First-principles data

1. NiW [No. 123]: PBEsol ΔEf 0.05 eV per atom
2. berndtite (SnS2) [No. 164], 2D form, number of layers: 2: LDA IP 6.89 eV; vs experiment: SnS2 (P-3m1): ionisation energy = 6.54 eV
3. trigonal Se [P3221], Sb substituting for Se, 1 in 27: PET-OMat-S (machine-learned potential) (remark: doubtful: it includes the strain energy of another functional's geometry) substitution energy E_sub -0.26 eV
4. MoW3 [No. 166], +1% biaxial strain in the (0001) plane ({111} of the parent cubic lattice): PBE cell parameter a 9.084 Å, c-axis lattice parameter 2.727 Å
5. CoTi5 [No. 166]: MEAM (force field) (remark: doubtful: it relaxed to a cell whose proportions differ from the given one's by over 8%) compression modulus 123 GPa
6. (110)-oriented rock-salt SrTe surface, 9.4 Å slab: PBE surface energy γ 0.61 J/m²
7. YScTaNbO8 [C2]: SevenNet-0 (machine-learned potential) shear modulus (VRH average) 56.17 GPa, Hill-averaged Young's modulus 149.4 GPa, highest zone-center phonon frequency of the computed cell 777.0 cm⁻¹, formation energy referenced to the C2 phases of Y2TaNbO8 and Sc2TaNbO8 11.62 meV atom⁻¹, VRH Poisson's ratio 0.330, polycrystalline longitudinal sound velocity 5.989 km/s
8. SnSi6C7 [No. 160], P dopant on a C site (PC) (site 4 of 7), x_P = 14.3%: PBEsol cell parameter a 3.196 Å, c-axis lattice parameter 56.80 Å, average bond length at the dopant site (4 nearest neighbors) 2.211 Å, atomic volume change ΔΩ/Ω0 7.781 %